formula & symmetry & method & result \\
\hline
Zn$_{2}$Ir$_{3}$B$_{2}$ & P$\bar{4}$m2, No. 115 & r²SCAN & D$_{calc}$ 14.17 g cm⁻³; cohesion energy 5.46 eV atom⁻¹; N(E$_{F}$) 0.295 per eV per atom \\
PbSb2O6-type manganese antimonate & - & r2SCAN+U & D$_{calc}$ 5.96 g cm⁻³ \\
LaPdBi2 & P4/nmm & r²SCAN & D$_{calc}$ 9.96 g cm⁻³; energy relative to the most stable decomposition products 25 meV atom⁻¹; cohesion energy 3.95 eV atom⁻¹; N(E$_{F}$) 0.67 per eV per atom \\
WRaS$_{4}$ & I$\bar{4}$, No. 82 & r2SCAN+rVV10 & D$_{calc}$ 5.58 g cm⁻³; energy relative to the most stable decomposition products 16 meV atom⁻¹; cohesion energy 4.97 eV atom⁻¹ \\
Al$_{7}$Cs & R$\bar{3}$m, No. 166 & PBE & D$_{calc}$ 2.66 g cm⁻³; energy relative to the most stable decomposition products 79 meV atom⁻¹; cohesion energy 3.01 eV atom⁻¹; N(E$_{F}$) 0.11 per eV per atom \\
Zn$_{2}$Cd$_{2}$KP$_{3}$ & R$\bar{3}$m, No. 166 & r²SCAN & D$_{calc}$ 4.51 g cm⁻³; energy relative to the most stable decomposition products -6 meV atom⁻¹; cohesion energy 2.38 eV atom⁻¹ \\
tetragonal UCo2GeSi & I4mm & r²SCAN & D$_{calc}$ 9.86 g cm⁻³; energy relative to the most stable decomposition products 1 meV atom⁻¹; cohesion energy 5.21 eV atom⁻¹; N(E$_{F}$) 0.52 per eV per atom \\
ThCaGe$_{3}$ & P$\bar{4}$m2, No. 115 & r²SCAN & D$_{calc}$ 6.87 g cm⁻³; energy relative to the most stable decomposition products 30 meV atom⁻¹; cohesion energy 4.61 eV atom⁻¹; N(E$_{F}$) 0.39 per eV per atom \\